First-principles data

formula & space group & case & functional & lowest optical phonon at the zone centre (negative if imaginary) [cm⁻¹] \\
\hline
tetragonal NaKH$_2$ & P4/mmm, No. 123 & [110]–[001] shear strain: +4.5% & BLYP+D3(BJ) & 61.11 \\
CaAuAs & P63/mmc & - & DFT-r2SCAN & 26.29 \\